r²SCAN run on orthorhombic SrSc2SiO6 [Pnma, no. 62] finished: mass per unit volume = 4.18 g/cm³, energy above the lowest-energy combination of other phases = 52 meV/atom, cohesion energy = 6.67 eV atom⁻¹
r2SCAN+rVV10 run on trigonal NiHfS3 [P3m1, no. 156] finished: mass per unit volume = 5.90 g/cm³, energy above the lowest-energy combination of other phases = 30 meV/atom, cohesion energy = 5.42 eV atom⁻¹, density of states at the Fermi level = 0.07 per eV per atom
r²SCAN run on rhombohedral TiTaNb2C4 [R-3m, no. 166] finished: mass per unit volume = 8.77 g/cm³, energy above the lowest-energy combination of other phases = 24 meV/atom, cohesion energy = 7.75 eV atom⁻¹, density of states at the Fermi level = 0.34 per eV per atom
r²SCAN run on hexagonal Ca3Ti3Cu4 [P6_3/m, no. 176] finished: mass per unit volume = 3.93 g/cm³, energy above the lowest-energy combination of other phases = 308 meV/atom, cohesion energy = 3.39 eV atom⁻¹, density of states at the Fermi level = 0.66 per eV per atom
r²SCAN run on orthorhombic Sr2TeO5 [Pna2_1, no. 33] finished: mass per unit volume = 5.68 g/cm³, energy above the lowest-energy combination of other phases = 8 meV/atom, cohesion energy = 4.83 eV atom⁻¹
r2SCAN+U run on monoclinic LaNiO2 [C2/m, no. 12] finished: mass per unit volume = 5.26 g/cm³, energy above the lowest-energy combination of other phases = 266 meV/atom
r2SCAN+U run on triclinic CoPd2ZrO6 [P1, no. 1] finished: mass per unit volume = 6.74 g/cm³, energy above the lowest-energy combination of other phases = 53 meV/atom, density of states at the Fermi level = 0.13 per eV per atom
r²SCAN run on rhombohedral aluminium monoxycarbide [R-3m, no. 166] finished: mass per unit volume = 3.44 g/cm³, energy above the lowest-energy combination of other phases = 85 meV/atom, cohesion energy = 5.83 eV atom⁻¹ [experimental value: Al2CO (wurtzite type, P63mc): density 3.09 g/cm³ (X-ray density, x-ray diffraction)]